DFT results

With B3LYP-D4/C-PCM, we obtain for the second intermediate in the aqueous cleavage of the Si-C bond of SiF3-CH2NH2 (a cluster model of a low-k film, as made or after a plasma) by water (3 further explicit waters, in pure water, associative path; at this point: adduct) a Si–C(leaving group) distance of 1.928 angstrom.

Calculations on the Si(CH₃)₄ + HBr → SiBr(CH₃)₃ + CH₄ TS (protolysis, gas phase) (via the spin-singlet route) with ωB97X-D3(BJ) yield a d(Si–C) of the breaking bond of 2.22 angstrom, a Mayer bond order (MBO) of the Si–C bond being broken of 0.51, a d(H–Br) of the breaking bond of 2.03 angstrom, a Mayer bond order (MBO) of the H–Br bond being broken of 0.31, an incipient Si–Br bond distance of 3.04 angstrom and a Mayer bond order of the forming Si-Br bond of 0.25.

With ωB97X-D3(BJ), we obtain for the transition state of the gas-phase reaction Ru(C2H5)Cp(CO)2 + Si(OH)3(Si(OH)3) → Ru(Si(OH)3)(C2H5)(CO)2 + Si(OH)3(cyclo[CHCHCHCHCH]) (singlet path, step 2 of 2; second reactant: a molecular model of an oxygen vacancy, which is an Si-Si bond; surface modeled: silica) a Si–C separation for the bond created by the reaction of 2.13 angstrom and a Mayer bond order of the Si–C bond formed in the reaction of 0.59.

With ωB97X-D3(BJ), we obtain for the gas-phase ligand-exchange reaction Si(CH₂CH₃)₂(CH₃)₂ + Zn(C₂H₅)₂ → Si(CH₂CH₃)₃(CH₃) + Zn(C₂H₅)(CH₃) a length of the first reactant's silicon–carbon bond undergoing reaction of 1.88 angstrom, a Mayer bond order (MBO) of the reactive Si–C bond in the first reactant of 1.14, a q_Hirshfeld(Si) in the first reactant of 0.38 e, a Zn–C bond length (reacting bond, second reactant) of 1.96 angstrom, a BO_Mayer(Zn–C) of the reacting bond in reactant 2 of 0.97 and a Hirshfeld charge on Zn in the second reactant of 0.48 e.

Calculations on the gas-phase ligand exchange SiCl(CH3)3 + SiCl(CH3)3 → SiCl2(CH3)2 + Si(CH3)4 with ωB97X-D3(BJ) yield a Si-C distance (reacting bond in the reactant) of 1.86 Å, a Si-C Mayer bond order (reacting bond in the reactant) of 1.15, a Si-Cl distance (reacting bond in the reactant) of 2.08 Å, a Si-Cl Mayer bond order (reacting bond in the reactant) of 1.09 and a Hirshfeld charge on the Si in the reactant of 0.39 e.

With B3LYP-D4/C-PCM, we obtain for the intermediate in the aqueous oxidation of the Si-C bond of Si(OH)2F-CH2SiH3 (a cluster model of SiC or SiCO) by HO2⁻ (3 further explicit waters, etchant at 1 mol/L, multistep oxidation; at this point: adduct) a Si–C(leaving group) distance of 1.884 angstrom.

With ωB97X-D3(BJ), we obtain for the transition state of the gas-phase protolysis SiH(CH3)2(OH) + H2O → SiH(CH3)(OH)2 + CH4 (singlet path) a d(Si–C) of the breaking bond of 2.18 angstrom, a Mayer bond order (MBO) of the Si–C bond being broken of 0.66, a d(H–O) of the breaking bond of 1.22 angstrom, a Mayer bond order (MBO) of the H–O bond being broken of 0.44, an incipient Si–O bond distance of 1.89 angstrom and a Mayer bond order of the forming Si-O bond of 0.69.

With B3LYP-D4/C-PCM, we obtain for the second transition state in the aqueous cleavage of the Si-C bond of SiF3-CH2OH (a cluster model of a low-k film, as made or after a plasma) by acid hydrolysis with H3O⁺ (3 further explicit waters, etchant at 1 mol/L, associative path; at this point: Si-O forms, Si-C breaks and H transfer) a Si–C(leaving group) distance of 2.063 angstrom, an imaginary-mode frequency ν_i (magnitude) of 1221 cm^-1, a Si···O distance for the bond being formed of 3.042 angstrom and an attack angle relative to the bond to the leaving group of 58 degrees.

Calculations on the first transition state in the aqueous cleavage of the Si-C bond of Si(OH)3-C2H5 (a cluster model of a low-k film, as made or after a plasma) by HF2⁻ (3 further explicit waters, etchant at 1 mol/L, associative path; at this point: Si-F forms) with B3LYP-D4/C-PCM yield a Si–C(leaving group) distance of 1.866 angstrom, an imaginary-mode frequency ν_i (magnitude) of 167 cm^-1, a Si···F distance for the bond being formed of 2.269 angstrom and an attack angle relative to the bond to the leaving group of 86 degrees.

With ωB97X-D3(BJ), we obtain for the transition state of the gas-phase protolysis SiF(CH3)3 + HF → SiF2(CH3)2 + CH4 (singlet path) a d(Si–C) of the breaking bond of 2.11 angstrom, a Mayer bond order (MBO) of the Si–C bond being broken of 0.67, a d(H–F) of the breaking bond of 1.23 angstrom, a Mayer bond order (MBO) of the H–F bond being broken of 0.35, an incipient Si–F bond distance of 2.00 angstrom and a Mayer bond order of the forming Si-F bond of 0.49.

With B3LYP-D4/C-PCM, we obtain for the second transition state in the aqueous cleavage of the Si-C bond of Si(OSiH3)2(OH)-CH3 (a cluster model of a low-k organosilicate) by water (helped by NH3) (3 further explicit waters, etchant at 1 mol/L, associative path; at this point: Si-C breaks and H transfer) a Si–C(leaving group) distance of 2.539 angstrom and an imaginary-mode frequency ν_i (magnitude) of 926 cm^-1.

Calculations on the gas-phase ligand-exchange reaction SiF(CH₃)₃ + Al(CH₃)₃ → Si(CH₃)₄ + Al(CH₃)₂F with ωB97X-D3(BJ) yield a Si-C bond length in the first product (bond formed by the reaction) of 1.88 angstrom, a Mayer bond order (MBO) of the newly formed Si–C bond in the first product of 1.12, a first product's Hirshfeld charge on silicon of 0.39 e, a length of the new aluminum–fluorine bond in the second reaction product of 1.67 angstrom, a Mayer bond order between the newly bonded Al and F atoms in the second product of 1.06 and a Hirshfeld charge on Al in the second product of 0.65 e.